Compound & Space group & System & Theory & Remark & Result & observed \\
\hline
Ta$_2$SrO$_6$ & C2/m & (100) biaxial strain, ε = +1% & BEEF-vdW & - & electron band mass 1.22 mₑ & - \\
Cs$_2$SeS$_2$ & Cmc2$_1$ & - & SevenNet-0 (machine-learned potential) & - & cell volume per atom 38.0 Å³ per atom & - \\
SnAgSb & P3m1 & (0001) biaxial strain, ε = +1% & vdW-DF2 & - & density of electronic states g(E) within roughly 0.2 eV on either side of the Fermi level 0.546 states/eV per atom; average Fermi velocity 6.800 10⁵ m/s; strain energy 0.365 meV/atom; average in-plane stress (tensile positive) 0.292 GPa & - \\
ordered Sn$_{0.5}$Si$_{2.5}$N$_4$ & Pm & [010], [001] shear strain component = +6.75% & MGGAC & - & threshold energy for strong absorption (10 per micrometer) 5.353 eV; reflectivity at 589 nm 11.32 %; RI at 589 nm 2.014; extinction coefficient κ (λ = 589 nm) 0.000; RI at 193 nm 2.424; extinction coefficient κ (λ = 193 nm) 0.320 & - \\
Au$_5$Mo & P$\bar{6}$2m & (0001) biaxial strain, ε = -1% & PBEsol+DMFT & - & largest screened d-shell local moment in the paramagnetic phase 1.115 μ_B; largest instantaneous d-shell magnetic moment 2.171 μ_B; quasiparticle mass renormalization 2.027 & - \\
CoRu$_3$Hf$_4$ & Pmmm & - & PBEsol & - & net spin moment 0.08 μ_B/atom & - \\
rhombohedral AlBiO$_3$ & - & uniaxial strain ε = +2.4% along [11$\bar{2}$0] & PET-MAD-S 1.6 (machine-learned potential) & - & strain energy 3.936 meV/atom; uniaxial stress (tension positive) 4.886 GPa & - \\
Ga$_3$Pt$_{12}$Ir & P4/mmm & - & BEEF-vdW & doubtful: it includes the strain energy of another functional's geometry & E$_f$ -0.24 eV atom⁻¹ & - \\
Ni$_5$Co$_4$Cu$_3$ & Pmm2 & at p = 10 GPa & AM05 & - & density of electronic states g(E) within roughly 0.4 eV on either side of the Fermi level 1.322 states/eV per atom; spin polarisation of the electronic states near the Fermi level -61.09 %; largest on-site spin moment 1.621 μ_B & - \\
ScGe$_2$ & Cmcm & (001) biaxial strain, ε = -2.4% & r2SCAN & - & cell volume per atom 17.8 Å³ per atom & - \\
Be2Sn2P3As & C2 & - & rVV10 & - & electron band mass 0.32 mₑ & - \\
AgAuPt$_7$Pd$_2$ & Cm & (010)-plane biaxial strain: +1%, cell clamped out of plane & r²SCAN-L & - & density of electronic states g(E) within roughly 0.4 eV on either side of the Fermi level 1.310 states/eV per atom & - \\
Mg2Al3GaTe8 & C2 & - & r2SCAN & - & unit cell dimension a 8.816 Å; unit-cell edge length b 11.83 Å; c-axis lattice parameter 8.820 Å; ρ$_{calc}$ 4.405 g/cc; mean nearest-neighbour distance 2.659 Å; conventional-cell β 90.00 ° & - \\
Bi$_2$SnCd & Fm$\bar{3}$m & - & r2SCAN & - & unit cell dimension a 7.715 Å; ρ$_{calc}$ 9.390 g/cc; mean nearest-neighbour distance 3.341 Å; shortest bond length from Bi to its first coordination sphere 3.341 Å; maximum distance from Bi to its first-shell neighbors 3.341 Å & - \\
ordered Sr$_{0.5}$Ca$_{0.5}$Se$_2$ & Imma & - & HSE06 & doubtful: it includes the strain energy of another functional's geometry & E$_f$ -1.34 eV atom⁻¹ & - \\
In$_5$CdPd$_2$ & Amm2 & at p = 3 GPa & r2SCAN & - & cell volume per atom 20.6 Å³ per atom & - \\
full-Heusler Co$_2$MnSi & - & (111) biaxial strain, ε = +1% & LDA & - & largest on-site spin moment 2.859 μ_B; strain energy 3.392 meV/atom; average in-plane stress (tensile positive) 5.175 GPa & unstrained Co2MnSi (L21, Fm-3m): ordered moment 3.6 μB (for Mn) \\
Sn$_2$Rh & Fm$\bar{3}$m & - & vdW-DF3-opt2 & - & density of electronic states g(E) within roughly 0.2 eV on either side of the Fermi level 0.411 states/eV per atom; average Fermi velocity 7.974 10⁵ m/s; G$_{Hill}$ 30.58 GPa; polycrystalline Young's modulus (Hill) 83.69 GPa; elastic stiffness constant C$_{11}$ 151.6 GPa; elastic stiffness constant C$_{12}$ 83.17 GPa & - \\
Ca2HfBiO6 & P21/c & - & PBEsol & - & cell volume per atom 13.5 Å³ per atom & - \\
Ni$_7$PdPtMn$_3$ & Pmmm & at p = 1.5 GPa & WC & - & density of electronic states g(E) within roughly 0.4 eV on either side of the Fermi level 1.079 states/eV per atom; spin polarisation of the electronic states near the Fermi level 6.05 %; largest on-site spin moment 3.241 μ_B & - \\
C$_{10}$H$_8$BrN$_3$O$_2$ & P2$_1$/m & - & MACE-MPA-0+D3(BJ) (machine-learned potential) & - & E$_f$ -0.14 eV atom⁻¹ & - \\
PtRhCr$_2$ & Cmmm & - & r2SCAN & not the ground state; doubtful & bulk elastic modulus 291 GPa & - \\
ZnCdHg3S2Te3 & Pm & -0.5% biaxial strain in the (001) plane & MACE-MPA-0 (machine-learned potential) & - & cell volume per atom 31.1 Å³ per atom & - \\
ZrSiC2 & P63mc & - & GLLB-SC & - & electron band mass 0.53 mₑ & - \\